First-principles data

Formula & Symmetry & System & Theory & Result \\
\hline
Cs3GdSb2O6 & P-3m1 & 121Sb Mössbauer spectrum & DFT (r2SCAN) & Sb Mössbauer isomer shift with respect to InSb 0.51 mm/s; nuclear quadrupole coupling constant of antimony 12.70 mm/s; V$_{zz}$(Sb) -29.0 ×10²¹ V/m²; antimony electric field gradient (EFG) asymmetry parameter 0.00 \\
Cs2KSb2Cl9 & P-3m1 & 121Sb Mössbauer spectrum & r²SCAN+rVV10 & Sb Mössbauer isomer shift with respect to InSb -9.58 mm/s; nuclear quadrupole coupling constant of antimony 2.04 mm/s; V$_{zz}$(Sb) -4.66 ×10²¹ V/m²; antimony electric field gradient (EFG) asymmetry parameter 0.00 \\
Ba5Ge2Sb & I4/mcm & 121Sb Mössbauer spectrum & DFT (r2SCAN) & Sb Mössbauer isomer shift with respect to InSb 1.17 mm/s; nuclear quadrupole coupling constant of antimony -2.94 mm/s; V$_{zz}$(Sb) 6.71 ×10²¹ V/m²; antimony electric field gradient (EFG) asymmetry parameter 0.00 \\
Ba$_2$Ca$_2$Sb$_2$S & I4/mmm, No. 139 & 121Sb Mössbauer spectrum & r²SCAN+rVV10 & Sb Mössbauer isomer shift with respect to InSb 1.30 mm/s; nuclear quadrupole coupling constant of antimony 1.84 mm/s; V$_{zz}$(Sb) -4.21 ×10²¹ V/m²; antimony electric field gradient (EFG) asymmetry parameter 0.00 \\
AlSbO$_3$ & R$\bar{3}$, No. 148 & 121Sb Mössbauer spectrum & r²SCAN+rVV10 & Sb Mössbauer isomer shift with respect to InSb -2.14 mm/s; nuclear quadrupole coupling constant of antimony 16.53 mm/s; V$_{zz}$(Sb) -37.7 ×10²¹ V/m²; antimony electric field gradient (EFG) asymmetry parameter 0.00 \\
MgTiPd$_2$Sb$_2$ & I$\bar{4}$2d, No. 122 & 121Sb Mössbauer spectrum & DFT (r2SCAN) & Sb Mössbauer isomer shift with respect to InSb 1.92 mm/s; nuclear quadrupole coupling constant of antimony 1.70 mm/s; V$_{zz}$(Sb) -3.88 ×10²¹ V/m²; antimony electric field gradient (EFG) asymmetry parameter 0.57 \\
LaRh$_3$Sb & Cmcm, No. 63 & 121Sb Mössbauer spectrum & DFT (r2SCAN) & Sb Mössbauer isomer shift with respect to InSb 2.08 mm/s; nuclear quadrupole coupling constant of antimony -8.32 mm/s; V$_{zz}$(Sb) 19.0 ×10²¹ V/m²; antimony electric field gradient (EFG) asymmetry parameter 0.23 \\
CsMg4SbAs2 & P4/mmm & 121Sb Mössbauer spectrum & r²SCAN+rVV10 & Sb Mössbauer isomer shift with respect to InSb 1.71 mm/s; nuclear quadrupole coupling constant of antimony -2.77 mm/s; V$_{zz}$(Sb) 6.32 ×10²¹ V/m²; antimony electric field gradient (EFG) asymmetry parameter 0.00 \\
Ge$_4$SbTe$_5$ (GST-415) & Immm, No. 71 & 121Sb Mössbauer spectrum & r²SCAN+rVV10 & Sb Mössbauer isomer shift with respect to InSb -4.87 mm/s; nuclear quadrupole coupling constant of antimony 3.67 mm/s; V$_{zz}$(Sb) -8.37 ×10²¹ V/m²; antimony electric field gradient (EFG) asymmetry parameter 0.45 \\
La$_5$Si$_2$Sb$_2$ & Cmce, No. 64 & 121Sb Mössbauer spectrum & r²SCAN+rVV10 & Sb Mössbauer isomer shift with respect to InSb 1.12 mm/s; nuclear quadrupole coupling constant of antimony -2.02 mm/s; V$_{zz}$(Sb) 4.60 ×10²¹ V/m²; antimony electric field gradient (EFG) asymmetry parameter 0.33 \\
ordered Rb$_{0.5}$Na$_{0.5}$CdSb & P$\bar{3}$m1, No. 164 & 121Sb Mössbauer spectrum & r²SCAN+rVV10 & Sb Mössbauer isomer shift with respect to InSb 0.57 mm/s; nuclear quadrupole coupling constant of antimony 6.09 mm/s; V$_{zz}$(Sb) -13.9 ×10²¹ V/m²; antimony electric field gradient (EFG) asymmetry parameter 0.00 \\
ordered In$_{0.25}$Ga$_{0.75}$Sb & P$\bar{4}$3m, No. 215 & 121Sb Mössbauer spectrum & r²SCAN+rVV10 & Sb Mössbauer isomer shift with respect to InSb 0.63 mm/s; nuclear quadrupole coupling constant of antimony 1.85 mm/s; V$_{zz}$(Sb) -4.22 ×10²¹ V/m²; antimony electric field gradient (EFG) asymmetry parameter 0.00 \\
ordered InSb$_{0.25}$As$_{0.75}$ & P$\bar{4}$3m, No. 215 & 121Sb Mössbauer spectrum & r²SCAN+rVV10 & Sb Mössbauer isomer shift with respect to InSb 0.71 mm/s; nuclear quadrupole coupling constant of antimony 0.00 mm/s \\
Ni$_{12}$Al$_3$Sb & P4/mmm, No. 123 & 121Sb Mössbauer spectrum & DFT (r2SCAN) & Sb Mössbauer isomer shift with respect to InSb 2.75 mm/s; nuclear quadrupole coupling constant of antimony -2.75 mm/s; V$_{zz}$(Sb) 6.27 ×10²¹ V/m²; antimony electric field gradient (EFG) asymmetry parameter 0.00 \\
Ni$_7$GaSb$_2$As$_2$ & I4/mmm, No. 139 & 121Sb Mössbauer spectrum & DFT (r2SCAN) & Sb Mössbauer isomer shift with respect to InSb -0.59 mm/s; nuclear quadrupole coupling constant of antimony -1.68 mm/s; V$_{zz}$(Sb) 3.84 ×10²¹ V/m²; antimony electric field gradient (EFG) asymmetry parameter 0.00 \\
AgPtSbS$_3$ & P2$_1$2$_1$2$_1$, No. 19 & 121Sb Mössbauer spectrum & DFT (r2SCAN) & Sb Mössbauer isomer shift with respect to InSb -5.08 mm/s; nuclear quadrupole coupling constant of antimony 12.11 mm/s; V$_{zz}$(Sb) -27.6 ×10²¹ V/m²; antimony electric field gradient (EFG) asymmetry parameter 0.52 \\
CaRh$_6$SiSb$_3$ & P$\bar{6}$m2, No. 187 & 121Sb Mössbauer spectrum & DFT (r2SCAN) & Sb Mössbauer isomer shift with respect to InSb 1.87 mm/s; nuclear quadrupole coupling constant of antimony -5.23 mm/s; V$_{zz}$(Sb) 11.9 ×10²¹ V/m²; antimony electric field gradient (EFG) asymmetry parameter 0.84 \\
FeMoSbO$_6$ & P4$_2$nm, No. 102 & 121Sb Mössbauer spectrum & DFT (r2SCAN) & Sb Mössbauer isomer shift with respect to InSb 6.73 mm/s; nuclear quadrupole coupling constant of antimony 4.27 mm/s; V$_{zz}$(Sb) -9.74 ×10²¹ V/m²; antimony electric field gradient (EFG) asymmetry parameter 0.65 \\
Sr$_2$Rh$_4$Sn$_3$Sb & P$\bar{4}$m2, No. 115 & 121Sb Mössbauer spectrum & DFT (r2SCAN) & Sb Mössbauer isomer shift with respect to InSb 1.47 mm/s; nuclear quadrupole coupling constant of antimony 6.44 mm/s; V$_{zz}$(Sb) -14.7 ×10²¹ V/m²; antimony electric field gradient (EFG) asymmetry parameter 0.00 \\
HfSnSb & P4/nmm, No. 129 & 121Sb Mössbauer spectrum & DFT (r2SCAN) & Sb Mössbauer isomer shift with respect to InSb 0.48 mm/s; nuclear quadrupole coupling constant of antimony -1.54 mm/s; V$_{zz}$(Sb) 3.50 ×10²¹ V/m²; antimony electric field gradient (EFG) asymmetry parameter 0.00 \\
YTiSb & I4/mmm, No. 139 & 121Sb Mössbauer spectrum & DFT (r2SCAN) & Sb Mössbauer isomer shift with respect to InSb 2.14 mm/s; nuclear quadrupole coupling constant of antimony -1.19 mm/s; V$_{zz}$(Sb) 2.71 ×10²¹ V/m²; antimony electric field gradient (EFG) asymmetry parameter 0.42 \\
ordered MnSb$_{0.5}$As$_{0.5}$ & P$\bar{6}$m2, No. 187 & 121Sb Mössbauer spectrum & DFT (r2SCAN) & Sb Mössbauer isomer shift with respect to InSb -0.14 mm/s; nuclear quadrupole coupling constant of antimony -0.43 mm/s; V$_{zz}$(Sb) 0.97 ×10²¹ V/m²; antimony electric field gradient (EFG) asymmetry parameter 0.00 \\
NiVSbO$_6$ & P$\bar{3}$1c, No. 163 & 121Sb Mössbauer spectrum & DFT (r2SCAN) & Sb Mössbauer isomer shift with respect to InSb 7.82 mm/s; nuclear quadrupole coupling constant of antimony -1.73 mm/s; V$_{zz}$(Sb) 3.94 ×10²¹ V/m²; antimony electric field gradient (EFG) asymmetry parameter 0.00 \\
AgAuSbTe$_3$ & P2$_1$/m, No. 11 & 121Sb Mössbauer spectrum & r²SCAN+rVV10 & Sb Mössbauer isomer shift with respect to InSb -4.65 mm/s; nuclear quadrupole coupling constant of antimony 3.14 mm/s; V$_{zz}$(Sb) -7.16 ×10²¹ V/m²; antimony electric field gradient (EFG) asymmetry parameter 0.30 \\